AlN (P63mc), ordered alloy with Y on 1 of 2 Al sites, wurtzite structure, neutral AlYN2 cell of symmetry P3m1, Y fills whole (0001) planes, in shear on (10-10) along [-12-10], other stresses relaxed by DFT-PBEsol (remark: not checked against measurements; earlier instabilities weren't tested) => ideal shear strength (first peak of the true stress) 5.18 GPa, engineering shear strain at the peak stress 15.8 %, change in the ideal shear strength from the pure host's -69.1 %
Ge (Fd-3m), in shear on (111) along [11-2], other stresses relaxed by HSE06 on r2SCAN geometries (remark: the same calculation in r2SCAN missed its lab check; a rough estimate, from a coarse k-mesh) => ideal shear strength (estimated at r2SCAN's peak strain) 6.46 GPa
Si (Fd-3m, #227), ordered alloy with Ga on 1 of 16 Si sites, charge-neutral Si15Ga cell with F-43m symmetry, sheared on the (111) plane in the [11-2] direction, remaining stresses relaxed to zero by HSE06 on r2SCAN geometries (remark: not checked against measurements; a rough estimate, from a coarse k-mesh; earlier instabilities weren't tested) => ideal shear strength (estimated at r2SCAN's peak strain) 9.02 GPa
cubic GaAs (F-43m, #216), fully relaxed (001)[110] shear deformation by DFT-PBEsol (remark: the same calculation in r2SCAN missed its lab check) => ideal shear strength (first peak of the true stress) 10.3 GPa
cubic CoSi2 (Fm-3m, #225), fluorite-type structure, under a constant hydrostatic pressure of 4 GPa, in shear on (001) along [110], other stresses relaxed, stress and strain counted from the hydrostatic state by DFT-r2SCAN (remark: not checked against measurements; the structure may change to another form before the highest stress; in r2SCAN an instability sets in before the peak) => ideal shear strength (first peak of the true stress) 31.0 GPa, engineering shear strain at the peak stress 38.5 %
rhombohedral Al2O3 (R-3c, #167), α-Al2O3 structure type, shear plane (01-12), shear direction [01-1-1], other σij = 0 by DFT-PBEsol (remark: the same calculation in r2SCAN missed its lab check) => ideal shear strength (first peak of the true stress) 35.6 GPa
cubic C (Fd-3m, #227), relaxed (111)[11-2] shear, constant hydrostatic P = 4 GPa, stress and strain measured from the pressurized state by DFT-r2SCAN (remark: not checked against measurements) => ideal shear strength (first peak of the true stress) 98.7 GPa, engineering shear strain at the peak stress 31.5 %
HfO2 (P21/c), baddeleyite structure, axes a < b < c, β = 100°, in shear on (110) along [001], other stresses relaxed by DFT-PBEsol (remark: the same calculation in r2SCAN missed its lab check) => ideal shear strength (first peak of the true stress) 12.4 GPa